With DFT-r2SCAN, we obtain for a vanadium-for-zirconium substitution in m-zirconium dioxide (spin state with total moment 1 μB for defect charge +2 and 0 μB for defect charge +1) (remark: the same atoms are lower as another defect; one charge would lose its carrier to a band; such energies were too low in their lab check) a vertical photoluminescence energy for electron capture at charge +2 of 3.31 eV.
With HISS, we obtain for O_i point defect near the interface of a-Al₂O₃ on a-InGaZn₄O₇ (z = 6.4 Å into a-InGaZn₄O₇ (z = 0 at interface 2), nearest bonded atoms 3 In at q = 0 and 3 In at q = -2) (remark: one site in one model; a metastable level in HSE06; includes a wider rearrangement of the stack; not converged with the cell's size; its depth differs with its charge; the same calculation in HSE06 missed its lab check) a (-1/-2) charge transition level above the VBM of amorphous InGaZn₄O₇ of 1.91 eV.
Calculations on the reaction O-H* + GaCl3 → O-GaCl2* + HCl (first ligand exchange) on hydroxylated m-HfO₂(1̄11) (2.3 terminal OH nm⁻², 2.3 bridging OH nm⁻²) (lateral cell size 1.31 nm²) with r2SCAN+rVV10 yield a ΔZPE (adsorbed reactants → transition state) of -0.05 eV, a vibrational zero-point contribution to the saddle-point energy relative to the reactants at infinite separation of 0.00 eV, a change in zero-point energy upon adsorption, before any reaction of 0.05 eV and a vibrational zero-point energy of the separated products relative to the separated reactants of -0.09 eV.
With DFT-HSE06, we obtain for As on Si's site next to C on O's site in α-quartz SiO2 (P3221) (net spin 1 μB at charge +2 and 0 μB at charge +1) (remark: it has rearranged away from the named sites; the same atoms are lower as another defect; such values missed their lab check) a Franck–Condon relaxation energy in charge state +2 after a vertical transition from charge state +1 of 1.18 eV, a Huang–Rhys factor in charge state +2, starting from the geometry of charge state +1 of 32, a ħω_eff, charge state q = +2, along the +2/+1 configuration coordinate of 30 meV, a Franck–Condon relaxation energy in charge state +1 after a vertical transition from charge state +2 of 1.50 eV, a Huang–Rhys factor in charge state +1, starting from the geometry of charge state +2 of 33 and a ħω_eff, charge state q = +1, along the +2/+1 configuration coordinate of 38 meV.
With HSE06 on r2SCAN geometries, we obtain for an ordered alloy with Y on 1 of 8 In sites in indium(III) phosphide (#216) (F4̄3m In₇YP₈ cell, zero net charge, [111] tensile loading, transverse and shear stresses relaxed) (remark: not checked against measurements; earlier instabilities weren't tested) an ideal tensile strength estimated at the r2SCAN peak strain of 10.7 GPa.
Calculations on gaseous W(CO)4(py) (name: tetracarbonyl(pyridine)tungsten) with ωB97X-D3(BJ) yield a shortest center-to-ligand W-C distance of 1.935 Å, a maximum centre-to-ligand W–C distance of 2.039 Å, a distance between the tungsten and nitrogen atoms of 2.277 Å, a min ∠C-W-C of 86 °, a largest angle subtended at W by two C atoms of 169 ° and a C-W-N bond angle (min.) of 95 °.
Calculations on a dangling bond on a Ga atom back-bonded to two As and one O, near the interface between Al₂O₃ and In₀.₅Ga₀.₅As(001) terminated by cations (0.5 Å into the In0.5Ga0.5As from interface 1, the upper cation-terminated (001) face of In0.5Ga0.5As against Al2O3, total charge 0, reaction: Ga-H → H in one of that atom's back bonds) with DFT-r2SCAN (remark: one path at one site in one model; the bonds that change differ from those named; not checked against measurements) yield an E_a,fwd of 1.33 eV, an activation energy of the reverse reaction of 0.05 eV and a reaction energy (negative = exothermic) of 1.29 eV.
With DFT-r2SCAN, we obtain for S on Si's site near the interface of HfO2/SiO2 on Si0.75Ge0.25(001) strained to Si (2.5 Å into the Si0.75Ge0.25 from interface 1, the upper (001) face of Si0.75Ge0.25 against SiO2) (remark: one site in one model; one charge is only metastable; includes a wider rearrangement of the stack; the same calculation in HSE06 missed its lab check) a +2/+1 CTL relative to the Si₀.₇₅Ge₀.₂₅ VBM of -0.13 eV.
With RPBE//r2SCAN+rVV10, we obtain for the reaction OH(surface) + 1/2 F2(g) → F(surface) + 1/2 O2(g) + 1/2 H2(g) on hydroxylated MgO(111), with 13.1 bridging OH per nm², after replacing 3.3 OH per nm² by F (0.92 nm² cell) (remark: not checked against measurements) a ΔE_r averaged over coverage from 0 to this value of -1.35 eV.
Calculations on V_O with NH added, near the amorphous HfO₂/amorphous SiO₂ interface (at a depth of 1.2 Å in amorphous HfO₂ from interface 1) with DFT-HSE06 (remark: one site in one model; the passivant doesn't stay bonded at the defect; its depth differs with its charge) yield a net spin moment of the cell at charge +5 of 1 μ_B and a maximum on-site spin moment from Hirshfeld partitioning, on N, charge state +5 of 0.51 μ_B.
Calculations on an In atom (bonded to 5 O; 3.67 Å from the defect) at an O vacancy with one H 2.8 Å away (charge -1; as H on metal; the missing O was bonded to 3 In; the metals nearest to the vacant site are In at 1.6 Å, In at 1.8 Å, In at 2.3 Å, In at 3.2 Å and Ga at 3.6 Å) in amorphous In-Ga-Zn-O (In:Ga:Zn = 3:1:1) with DFT-r2SCAN (remark: such values missed their lab check, which had only other elements; a learned potential made the glass; it may ionize in a larger cell; metals trap two of the electrons, and in HSE06 such forms are almost never as stable as charge +1) yield a ¹¹⁵In quadrupolar coupling constant C_Q of 295 MHz and an EFG tensor asymmetry of 0.36.
With DD-r2SCAN, we obtain for a carbon-for-lanthanum substitution (CLa) in A-type lanthana (N↑ − N↓ equivalent to 3 μB at q = +4 and 2 μB at q = +3, higher-lying local minimum at q = +3) (remark: it has rearranged away from the named sites; the same atoms are lower as another defect; the spin is unsure; the host also self-traps holes; from an extrapolated curve; such barriers missed their lab check, and real ones can be far lower) a classical hole-capture energy barrier from the crossing of the configuration-coordinate curves, initial charge +3 of 0.01 eV and a Marcus hole-capture barrier, q = +3 of 0.02 eV.
With rev-vdW-DF2//r2SCAN+rVV10, we obtain for the reaction Ge2H6(g) → Ge2H5* + H* (dissociative adsorption) at the two atoms of the upper terrace's last dimer (bare Si and bare Si) on Si(001)-(2×1) with SB steps having rebonded edges and H passivation away from the reaction site (lateral cell area of 4.73 nm²) (remark: not checked against measurements) an E_ads before reaction (negative = bound) of -0.39 eV and an energy of the product relative to the separated reactants of -2.39 eV.
With r2SCAN ΔSCF on r2SCAN+rVV10 geometries, we obtain for a surface Zn atom (bonded to 4 O; 2.5 Å below the adsorbate-free surface's top heavy atom; one of 2 alike) beside the adsorbed product of the step O-InCl2* + H2O → O-InCl(OH)* + HCl (earlier: InCl3 monomer binds at O-H and loses Cl as HCl) on amorphous InGaZnO₄ with 6.9 OH groups/nm² (at a coverage of 0.86/nm²) (remark: its lab check passed, but had no case like this; one small patch, and a learned potential made the glass; the surface is metastable, as it has a lower form; the product may have lower forms) a Zn 2p3/2 core-level shift with respect to the substrate line of -0.16 eV, a Zn 2p3/2 initial-state shift vs. the substrate line of -0.33 eV and a screening component of the substrate-referenced zinc 2p3/2 binding-energy shift of 0.17 eV.
Calculations on Mg on Ga's site near the interface of Si3N4 on the polar faces of GaN (3.2 Å into the GaN from interface 1, the Ga face, (0001), of GaN against Si3N4) with TASK (remark: one site in one model; shallow levels aren't counted) yield a charge state stable throughout the band gap of GaN of -1 e.
Calculations on the wet-etch step in which HF in water breaks the Si-O bond of the SiO₂ cluster model SiF₃-OSiH₃ (4 additional explicit H₂O, etchant at 1 mol L⁻¹, associative reaction path) with LC-ωPBE-D3(BJ)/SMD//B3LYP-D4 (remark: this method missed its lab check) yield a relative free energy of the product complex (PC) at 25 °C, with the sum of the isolated reactants set to zero of -2.3 kJ/mol.
With RPBE on r2SCAN geometries, we obtain for iron diffusing by the vacancy mechanism in tantalum mononitride (#189) (on the Ta sublattice, in a pair with one Ta vacancy) (remark: not checked against measurements; may not be converged with the cell's size) an E_b(solute–vacancy), with E_b > 0 for attraction of -0.22 eV.
Calculations on the aqueous cleavage of the Si-Si bond of Si(SiH3)3-SiH3 (a cluster model of silicon) by OH⁻ with N(CH3)4⁺ (3 further explicit waters, etchant at 1 mol/L, its parts already together, associative path) with ωB97M-V/SMD//B3LYP-D4 (remark: this method missed its lab check) yield a Gibbs free energy barrier at 25 °C (largest rise from the reactants or any preceding minimum) of 59.4 kJ/mol and a log10 k (Eyring, per bond, k in s⁻¹, 25 °C, 1 M preassociated etchant) of 2.4.
With r2SCAN ΔSCF on r2SCAN+rVV10 geometries, we obtain for a surface O atom (bonded to 4 Zn; 1.7 Å below the adsorbate-free surface's top heavy atom) beside reacted HBr (split into Br (on Zn) and H (on O)) on fluorinated wurtzite ZnO(101̄0) (F coverage 11.9 nm⁻²) (at a coverage of 0.75/nm²) (remark: its lab check passed, but had no case like this; the surface is metastable, as it has a lower form; other products may be lower) a binding energy E_b of the oxygen 1s level with respect to the vacuum level of the surface without adsorbates (calibrated to one measured line) of 536.88 eV, an O 1s core-level shift with respect to the substrate line of -0.29 eV, an O 1s initial-state shift vs. the substrate line of -0.59 eV and a screening component of the substrate-referenced oxygen 1s binding-energy shift of 0.30 eV.
With ωB97X-D3(BJ), we obtain for the gas-phase protolysis Ti(CH₃CH(CH₃)O)4 + HCOOH → Ti(CH₃CH(CH₃)O)3(HCOO) + CH₃CH(CH₃)OH an activation entropy at 298 K and 1 bar relative to the separated reactants on the singlet surface of -192.6 J/(mol K) and a zero-point energy correction to the activation enthalpy from separated reactants (singlet pathway) of -2.7 kJ/mol.
With DFT-r2SCAN, we obtain for an O atom (bonded to 3 Ga; 3.43 Å from the defect) at an O vacancy with one H 2.9 Å away (charge -1; as H on metal; the missing O was bonded to 3 Ga; the metals nearest to the vacant site are Ga at 1.6 Å, Ga at 1.6 Å, Ga at 2.1 Å, Ga at 3.4 Å and Ga at 3.4 Å) in gallium zinc oxide (amorphous, 5 Ga per 1 Zn) (remark: such values missed their lab check; a learned potential made the glass; metals trap two of the electrons) a ¹⁷O C_Q of 5.93 MHz and an EFG tensor asymmetry of 0.46.
Calculations on a C atom (in C2H5S; bonded to 3 H and C) of reacted EtSH (split into C2H5S (on W) and H (on W)) on O-covered W(110) (0.50 ML, threefold sites, 2×1) (at a coverage of 0.88/nm²) with PBEsol ΔSCF on r2SCAN+rVV10 geometries (remark: not checked against measurements; other products may be lower) yield a core-level C 1s binding-energy shift (relative to C bonded to 3 H and C in gaseous EtSH, after adding the adsorbate-free surface's work function) of -0.94 eV.
Calculations on the third intermediate in the aqueous cleavage of the Si-O bond of SiF3-OGa(OH)2(H2O) (a cluster model of a silicate of Ga) by HF (3 further explicit waters, etchant at 1 mol/L, associative path; at this point: adduct) with ωB97M-V/SMD//B3LYP-D4 yield a bond order (Wiberg) of the Si–O linkage to the departing fragment of 0.46, a q_IAO(central Si) of 1.99 e and a net atomic charge of the leaving O from IAO population analysis of -0.82 e.
Calculations on the gas-phase ligand exchange Cu(iPr-amd) + SiH2I2 → CuI + SiH2IN(C(CH3)(NCH(CH3)2))(CH(CH3)2) (iPr-amd: N,N'-diisopropylacetamidinate) with ωB97X-D3(BJ) yield a d(Cu-N) for the reacting bond of reactant 1 of 2.02 Å, a BO_Mayer(Cu–N) of the reacting bond in reactant 1 of 0.97, a Hirshfeld charge q_Cu in reactant 1 of 0.36 e, a separation between the Si and I atoms of the second reactant's reacting bond of 2.41 Å, a Mayer bond index for the Si-I bond that reacts in the second reactant of 1.18 and a Si Hirshfeld charge (reactant 2) of 0.24 e.
With DD-r2SCAN + one-dimensional multiphonon theory with HSE06 coupling, we obtain for a vacancy of Sn in rutile SnO2 (P42/mnm) (net spin 1 μB at charge -3 and 0 μB at charge -4) (remark: an unsure charge correction; the carrier changes its orbital on the way; such values missed their lab check badly, and real capture can be far faster) a direct multiphonon electron capture cross-section at 300 K, charge state -3 of 3.5e-20 cm².
With r2SCAN+rVV10//rev-vdW-DF2, we obtain for H₂O* → OH* + H* on Si-terminated HfSi(210) (b < c < a) (remark: the same calculation in rev-vdW-DF2 missed its lab check) an activation barrier relative to the adsorbed reactant of 0.63 eV and an apparent activation energy relative to the gas-phase reactant of -0.47 eV.
With r2SCAN on HSE06 geometries, we obtain for a rhenium-for-silicon substitution (ReSi) in beta-silicon nitride (#176) (charge +1, spin 1, about Cs symmetry, nucleus: Si with 4 N at 1.73 to 1.76 Å, 3.25 Å from the atom with the most spin, mean of 2 alike) a spin-up minus spin-down electron count in the atom's Voronoi cell of 0.015 electrons.
With RPBE//r2SCAN+rVV10, we obtain for the reaction WF5* → WF4* + F* (further dissociation; following WF6 → WF5* + F*; the grafted W is bonded to three Rh of the surface) on clean rhodium (111) surface (lateral cell area of 0.99 nm²) (remark: not checked against measurements; its electronic state is in doubt; r2SCAN+rVV10's magnetism here may be an artefact) an activation energy E_a of 0.51 eV and a reverse reaction barrier of 0.43 eV.
Calculations on the reaction Ru(cymene)(chd)* → Ru(cyclo[CH2CHCHCHCHCH])(cymene)* + H* on Ru(10-15) precovered with 0.6 cymene per nm² (1.69 nm² cell, chd: 1,3-cyclohexadiene, cymene: p-cymene) with harmonic transition-state theory on r2SCAN+rVV10//rev-vdW-DF2 (remark: the same calculation in rev-vdW-DF2 missed its lab check on clean surfaces' barriers; an adsorbate's ring lies on the surface, and has nearly left its metal; it may split as it lands; the barrier may be far too high, as the path may not begin at the reactant's lowest pose; the layer rearranges into a higher form than its reference, and a lower one may exist; the search may have missed a lower arrangement of the layer; may be too fast, as any rise to the separated fragments isn't counted) yield a lg(k_fwd/s⁻¹) at 200 °C of 8.0, a lg(k_fwd/s⁻¹) at 300 °C of 9.0 and a lg(k_fwd/s⁻¹) at 400 °C of 9.6.
With DFT-r2SCAN, we obtain for a free-standing 0.74 nm thick (010) film of dinickel silicide (#62) (4-atomic-layer-thick film) a relaxed interlayer spacing d_1,2 (layers numbered from the top) of 1.838 Å, a relaxed interlayer spacing d_2,3 (layers numbered from the top) of 1.832 Å and a relaxed interlayer spacing d_3,4 (layers numbered from the top) of 1.838 Å.
With DFT-r2SCAN, we obtain for interstitially incorporated Zn in amorphous Ta₃N₅ (+2 charge state, average over supercells) (remark: a learned potential made the glass) a Bader atomic charge of Zn at the migration starting point of 1.21 e, a total spin magnetic moment at the initial NEB endpoint of 0.0 μ_B, a nearest-neighbour distance of Zn in the initial state of migration of 2.00 Å and an initial-state strain energy of the glass matrix for migration of 1.19 eV.
Calculations on one Ar atom in non-crystalline MgAl₂O₄ (most stable site in a single supercell, center 2.61 Å from the nearest unperturbed host atom, shortest guest–host distance d(Ar–O) = 2.78 Å) with r2SCAN+rVV10 (remark: not checked against measurements; a learned potential made the glass) yield a solution energy E_sol (gas-phase reference, negative = bound) of 0.53 eV and a ΔZPE of dissolution of 0.03 eV.